According to SevenNet-l3i5 (machine-learned potential), B2 GaRh has an elastic constant C11 of 176.7 GPa, an elastic constant C12 of 177.7 GPa and an elastic constant C44 of 38.08 GPa. At the DFT (PBEsol) level, SrAg2SeTe in P3m1 shows an elastic constant C11 of 79.45 GPa, an elastic constant C12 of 40.08 GPa, an elastic constant C13 of 36.75 GPa, an elastic constant C33 of 76.15 GPa and an elastic constant C44 of -0.15 GPa. According to PET-OMat-S (machine-learned potential), tetragonal Ir4Ti3 in I4/mmm, no. 139 has an elastic constant C11 of 184.9 GPa, an elastic constant C12 of 196.3 GPa, an elastic constant C13 of 186.3 GPa, an elastic constant C33 of 243.2 GPa and an elastic constant C44 of 49.68 GPa. At the PET-OMAD-S+D3(BJ) (machine-learned potential) level, trigonal VSn2Ga3Ca3O14 in P321, no. 150 shows an elastic constant C11 of 97.56 GPa, an elastic constant C12 of 133.6 GPa, an elastic constant C13 of 81.72 GPa, an elastic constant C33 of 222.7 GPa and an elastic constant C44 of 8.91 GPa. At the MACE-MPA-0 (machine-learned potential) level, Ir3RhPt2 in P3m1 shows an elastic constant C11 of 514.5 GPa, an elastic constant C12 of 228.8 GPa, an elastic constant C13 of 185.7 GPa, an elastic constant C33 of 388.1 GPa and an elastic constant C44 of -11.15 GPa. According to SevenNet-l3i5 (machine-learned potential), FeGa12 in Im-3 has an elastic constant C11 of 45.04 GPa, an elastic constant C12 of 59.42 GPa and an elastic constant C44 of -0.71 GPa. At the SevenNet-0 (machine-learned potential) level, SrNiHgGa2 in P4/mmm shows an elastic constant C11 of 95.29 GPa, an elastic constant C12 of 31.80 GPa, an elastic constant C13 of 22.26 GPa, an elastic constant C33 of 72.74 GPa and an elastic constant C44 of -0.43 GPa. According to rigid-ion Morse (force field), tetragonal SnFe2BaO6 in P4/mmm, no. 123 has an elastic constant C11 of 208.0 GPa, an elastic constant C12 of 181.8 GPa, an elastic constant C13 of 95.48 GPa, an elastic constant C33 of 297.4 GPa and an elastic constant C44 of -126.7 GPa. According to PET-MAD-S 1.6 (machine-learned potential), Sr2Pt4AgP3 in P-4m2 has an elastic constant C11 of 125.1 GPa, an elastic constant C12 of 97.27 GPa, an elastic constant C13 of 104.1 GPa, an elastic constant C33 of 151.4 GPa and an elastic constant C44 of -36.27 GPa. At the SevenNet-l3i5 (machine-learned potential) level, rhombohedral RuLiO3 in R-3, no. 148 shows an elastic constant C11 of 139.2 GPa, an elastic constant C12 of 82.75 GPa, an elastic constant C13 of 27.54 GPa, an elastic constant C33 of 67.20 GPa and an elastic constant C44 of 0.02 GPa. According to hybrid DFT (HSE06), HfScIr2 in Fm-3m (remark: doubtful: the cell is unstable against strain in DFT) has an elastic constant C11 of 34.32 GPa, an elastic constant C12 of 284.6 GPa and an elastic constant C44 of 90.28 GPa. At the DFT (r2SCAN) level, tetragonal Ga2Ir3V in P4/mmm, no. 123 (at 5 GPa) (remark: doubtful) shows an elastic constant C11 of 499.0 GPa. According to PET-OMat-S (machine-learned potential), tetragonal Ir2GeSi in P4/nmm, no. 129 has an elastic constant C11 of 154.1 GPa, an elastic constant C12 of 261.5 GPa, an elastic constant C13 of 157.7 GPa, an elastic constant C33 of 268.4 GPa and an elastic constant C44 of 53.76 GPa. At the PET-OMat-S+D3(BJ) (machine-learned potential) level, CaPdCl6 in R-3m shows an elastic constant C11 of 12.77 GPa, an elastic constant C12 of 5.35 GPa, an elastic constant C13 of 11.71 GPa, an elastic constant C33 of 58.11 GPa and an elastic constant C44 of 10.18 GPa. According to hybrid DFT (HSE06), tetragonal NiCrHf2 in P4/mmm, no. 123 (at the lattice parameters of Hf2CrPt) (remark: doubtful) has an elastic constant C11 of 48.69 GPa, an elastic constant C12 of 19.48 GPa, an elastic constant C13 of 83.56 GPa, an elastic constant C33 of 144.9 GPa and an elastic constant C44 of 56.18 GPa. At the SevenNet-l3i5 (machine-learned potential) level, Cs2LiAlH6 in Fm-3m shows an elastic constant C11 of 22.28 GPa, an elastic constant C12 of 23.60 GPa and an elastic constant C44 of 25.30 GPa.